{"formula": "calcium and tantalum co-doped GaN, hexagonal BN-like polymorph with planarity enforced, 33.3% and 16.7% of cation sites respectively", "case": "cell and ions relaxed to zero stress, single Ga24Ca16Ta8N48 SQS cell", "xc": "r²SCAN+rVV10", "remark": "not checked against measurements", "energy relative to the wurtzite phase [meV per formula unit]": 111.6}
{"formula": "isolated system of one neutral antimony atom and one neutral hafnium atom", "case": "vs. E_cm, classical scattering on the repulsive part of V(r), lowest state found", "xc": "scalar-relativistic LDA", "remark": "not checked against measurements", "momentum-transfer cross section (at 100 eV) [Å²]": 5.54, "momentum-transfer cross section (at 300 eV) [Å²]": 3.57, "momentum-transfer cross section (at 1000 eV) [Å²]": 2.04, "momentum-transfer cross section (at 3000 eV) [Å²]": 1.15}
{"formula": "yttrium aluminum garnet (Y3Al5O12)", "case": "Si substitutional on O (Si(O))", "xc": "HSE06", "remark": "a further charge may be stable", "highest stable charge [e]": 6, "lowest stable charge [e]": -2}
{"formula": "dissociative attachment process e + BF2(NH3) → F⁻ + BF(NH3) in the gas phase", "xc": "ωB97M-V//ωB97X-D3(BJ)", "remark": "not checked against measurements; a ligand is only loosely held, with no true bond", "thermochemical threshold energy at 0 K [eV]": 2.08}
{"formula": "hydroxylated m-ZrO2(-111) (4.5 bridging OH nm⁻²)", "case": "reaction O-HfCl3* + H2O → O-HfCl2(OH)* + HCl (co-reactant's ligand exchange; following O-H* + HfCl4 → O-HfCl3* + HCl; the grafted Hf is bonded to two O and one OH of the surface), 1.33 nm² supercell", "xc": "r²SCAN+rVV10", "length of the new Hf-O bond in the product [Å]": 1.93}
{"formula": "clean Ru(0001)", "case": "dichlorobis(cyclopentadienyl)hafnium adsorbed, at a gas pressure of 10 Pa, in a 1.01 nm² simulation cell", "xc": "transition-state theory on rev-vdW-DF2//r²SCAN+rVV10", "remark": "this method missed its lab check on desorption", "log10 of the equilibrium fractional coverage by the intact molecule, ignoring reactions (250 °C)": 0.0}
{"formula": "clean Co(0001)", "case": "ordered monolayer of the sulfonic acid C12H26O3S (R-SO3H → RSO3* + ½ H2, R = dodecyl)", "xc": "optB88-vdW on rev-vdW-DF2 geometries", "remark": "not checked against measurements; a small difference, which magnifies errors", "reaction energy per added molecule (on going from 3.17 to 3.81 per nm², negative if favourable) [eV]": -2.9, "reaction energy per added molecule (on going from 3.81 to 4.76 per nm², negative if favourable) [eV]": -3.0}
{"formula": "diffusion of O along the Σ9 (114)[1-10] symmetric tilt grain boundary of fcc Rh", "xc": "PBEsol", "remark": "the same calculation in r2SCAN missed its lab check", "migration barrier of the interstitial O (along [1-10]) [eV]": 1.00, "migration barrier of the interstitial O (along [22-1]) [eV]": 1.72}
{"formula": "amorphous ZrO2 film with TiN(001) top and bottom electrodes and 5.2 × 10¹⁴ cm⁻² of extra oxygen", "case": "O atom (bonded to 2 Ti at 1.90 to 2.03 Å and 1 Zr at 2.11 Å; 1.8 Å into the amorphous ZrO2 from the electrode's outer plane) in a stack", "xc": "r²SCAN ΔSCF", "remark": "atoms' shifts narrowly missed their lab check; one small model of the interface; the shift's zero is unsure by a few tenths of an eV", "core-level O 1s binding-energy shift (relative to the mean line 3 to 5.5 Å from the metal in the amorphous ZrO2) [eV]": -0.47}
{"formula": "C-type yttrium(III) oxide", "case": "missing O atom (v(O)), q = +2", "xc": "r²SCAN", "Bader charge of Y (mean over 3 atoms 2.5 Å from the defect's centre) [e]": 2.14, "Bader charge of Y (one atom 2.6 Å from the defect's centre) [e]": 2.16, "Bader charge of O (mean over 2 atoms 2.7 Å from the defect's centre) [e]": -1.48, "Bader charge of O (mean over 2 atoms 2.8 Å from the defect's centre) [e]": -1.48, "Bader charge of O (one atom 2.9 Å from the defect's centre) [e]": -1.47, "Bader charge of O (mean over 4 atoms 3.5 Å from the defect's centre) [e]": -1.46}
{"formula": "surface reaction Al(C2H5)2_ads → Al(C2H5)_ads + C2H5_ads on RuAl(100), Al termination", "xc": "rev-vdW-DF2", "Al-C distance in the transition state (breaking bond) [Å]": 3.59, "magnitude of the transition state's imaginary frequency (rigid slab) [cm-1]": 28, "net Bader charge on the adsorbate in the transition state [e]": -1.19, "zero-point correction to the forward barrier [eV]": -0.05}
{"formula": "the reaction NH3* + Cl* → NH2* + HCl* on Mo/Si-terminated tetragonal MoSi2(110)", "xc": "optB88-vdW//rev-vdW-DF2", "remark": "the same calculation in rev-vdW-DF2 missed its lab check", "activation barrier from the separately adsorbed reactants [eV]": 1.58}
{"formula": "gas-phase reaction Ge(iBu)Cl3 → GeHCl3 + Me2C=CH2", "xc": "ωB97M(2)//PBE0-D3(BJ)", "remark": "not checked against measurements", "reaction enthalpy at 298 K [kJ/mol]": 126.4}
{"formula": "amorphous Ga-Zn-O with Ga:Zn = 5:1", "case": "O atom (neighbours Ga at 1.84 Å (which has 4 O), Ga at 1.87 Å (5 O), Ga at 1.96 Å (3 O); 2.93 Å from the defect) at an O vacancy holding one H (charge 0; as H on metal; the missing O was bonded to 3 Ga; nearest metals Ga at 1.8 Å, Ga at 2.0 Å, Ga at 2.1 Å, Ga at 3.2 Å and Ga at 3.4 Å)", "xc": "r²SCAN", "remark": "not checked against measurements; a learned potential made the glass; it may ionize in a larger cell; this form is never the stable one in HSE06", "isotropic ¹⁷O hyperfine coupling [MHz]": -131, "principal ¹⁷O hyperfine value (smallest in size) [MHz]": -124, "principal ¹⁷O hyperfine value (middle in size) [MHz]": -125, "principal ¹⁷O hyperfine value (largest in size) [MHz]": -144}
{"formula": "isolated system of one neutral arsenic atom and one neutral cadmium atom", "case": "lowest-energy electronic state found", "xc": "scalar-relativistic r²SCAN", "highest occupied orbital energy (1.3 Å apart) [eV]": -5.70, "highest occupied orbital energy (1.4 Å apart) [eV]": -5.53, "highest occupied orbital energy (1.5 Å apart) [eV]": -5.38, "highest occupied orbital energy (1.6 Å apart) [eV]": -5.24, "highest occupied orbital energy (1.8 Å apart) [eV]": -4.97, "highest occupied orbital energy (2 Å apart) [eV]": -4.72}
{"formula": "the gas-phase reaction Nb(OEt)5 + NH3 → Nb(NH2)(OEt)4 + EtOH", "xc": "r²SCAN-D4//PBE0-D3(BJ)", "remark": "not checked against measurements; the saddle lies below the separated products; the barrier from the reactants' complex may be much higher", "activation enthalpy at 298 K (one step, from separated reactants) [kJ/mol]": 10.6}